Q: What does rev-vdW-DF2 give for SiOC(CF3)(CHC(CF3)(O)) adsorbed on Cu(111) (remark: some starts fell apart, so it may be short-lived)?
A: The longest C-F bond length within the adsorbate is 1.36 Å.

Task: estimate the rev-vdW-DF2 result for Ir(hfac)(CO)2 adsorbed on Ir(111) (hfac: hexafluoroacetylacetonate).
Answer: longest C-F bond length within the adsorbate 1.36 Å